Simulation summary

We ran r²SCAN on a Cl_O-V_O pair in monoclinic ZrO2 in P21/c (charge +1, on the O site with 3 Zr at 2.05 to 2.16 Å) (remark: such values missed their lab check) and found that its initial-state O 1s BE shift vs. pristine bulk (one atom, 3.6 Å from defect center) is 0.37 eV, its initial-state O 1s BE shift vs. pristine bulk (one atom, 3.7 Å from defect center) is 0.34 eV, its initial-state O 1s BE shift vs. pristine bulk (one atom, 3.9 Å from defect center) is 0.23 eV, its initial-state O 1s BE shift vs. pristine bulk (one atom, 4.0 Å from defect center) is 0.36 eV, its initial-state O 1s BE shift vs. pristine bulk (one atom, 4.2 Å from defect center) is 0.37 eV and its initial-state O 1s BE shift vs. pristine bulk (one atom, 4.3 Å from defect center) is 0.18 eV. When a Ti_Hf-F_i pair in monoclinic HfO2 in P21/c (charge -1) is calculated with r²SCAN (remark: such values missed their lab check), the initial-state O 1s BE shift vs. pristine bulk (one atom, 3.1 Å from defect center) is -0.32 eV, the initial-state O 1s BE shift vs. pristine bulk (one atom, 3.3 Å from defect center) is -0.37 eV, the initial-state O 1s BE shift vs. pristine bulk (one atom, 3.4 Å from defect center) is -0.29 eV, the O 1s binding energy shift from the defect-free crystal in the initial-state approximation, for one atom 3.6 Å from the defect centre (lower value of 2 site types at this distance) is -0.44 eV, the O 1s BE shift vs. defect-free bulk in the initial-state approximation (single atom 3.6 Å from the defect centre, higher-valued of 2 environments at this distance) is -0.10 eV and the initial-state O 1s BE shift vs. pristine bulk (one atom, 4.6 Å from defect center) is -0.27 eV.